Calculated properties

V2WMo2 (space group R-3m, no. 166), (0001) facet, t_film = 4.4 Å by r²SCAN+SOC → surface energy per unit area 3.13 J m-2
In2Ga3P2Sb3 (space group Cm, no. 8), (010) facet, t_film = 6.4 Å by HSE06 hybrid DFT → surface energy per unit area 0.55 J m-2
Ni3Si (trinickel silicide) (space group I4/mmm, no. 139), (100) facet, t_film = 8.7 Å by GGA-PBEsol → surface energy per unit area 2.50 J m-2
BaZn2Sb2 (space group P4/nmm, no. 129), (100) facet, t_film = 5.0 Å by r2SCAN meta-GGA → surface energy per unit area 0.43 J m-2
Ca3PtAl3Sn2 (space group P-62m, no. 189), (10-10) facet, t_film = 18.8 Å by PET-MAD-S 1.6 (machine-learned potential) → surface energy per unit area 0.92 J m-2
CaScSe2 (space group P4/nmm), (100) surface, 4.0 Å film by GGA-PBEsol → surface energy per unit area 0.81 J m-2
NiGe4 (space group P4/nbm, no. 125), (101) facet, t_film = 3.8 Å by N12 (remark: doubtful: it includes the strain energy of another functional's geometry) → surface energy per unit area 0.75 J m-2
Ca3Ga4Si2 (space group C2/m, no. 12), (110) facet, t_film = 7.8 Å by PET-MAD-S 1.6 (machine-learned potential) → surface energy per unit area 1.12 J m-2
NaCu4S4 (space group P-3m1, no. 164), (11-20) facet, t_film = 3.8 Å by CHGNet 0.3.0 (machine-learned potential) → surface energy per unit area 0.23 J m-2
Fe5Ge (space group P-3m1), (11-20) surface, 4.0 Å film by HSE06 hybrid DFT (remark: doubtful: it includes the strain energy of another functional's geometry) → surface energy per unit area 1.71 J m-2
SmMnSi (space group P4/nmm, no. 129), (100) facet, t_film = 7.8 Å by MACE-MPA-0 (machine-learned potential) → surface energy per unit area 1.18 J m-2
Sr2Ca2Mg (space group I4/mmm, no. 139), (110) facet, t_film = 11.7 Å by HSE06 hybrid DFT (remark: doubtful: it includes the strain energy of another functional's geometry) → surface energy per unit area 0.43 J m-2